DFT results

HSEsol predicts that Zn3TeSe2 (Cc) has a formation energy of -0.76 eV per atom.